Q: What does MACE-MPA-0 (machine-learned potential) give for Mg₅Hf₃ (I4/mmm, No. 139)?
A: The lowest zone-center optical phonon frequency (negative if imaginary) is 76.19 1/cm.

Q: What does PET-MAD-S 1.6 (machine-learned potential) give for Ti4InPbN2 (P-6m2)?
A: The lowest zone-center optical phonon frequency (negative if imaginary) is 47.08 1/cm.